DFT results

According to HSE06 on r²SCAN geometries, an O atom (bonded to 1 In, 2 Ga and 1 Zn at 1.88 to 2.28 Å) in InGaZnO₄ (amorphous, quench rate = 270 K/ps) (defect-free, quenched sample 6) (remark: such values missed their lab check; a learned potential made the glass) has a quadrupole coupling C_Q of ¹⁷O of 3.54 MHz.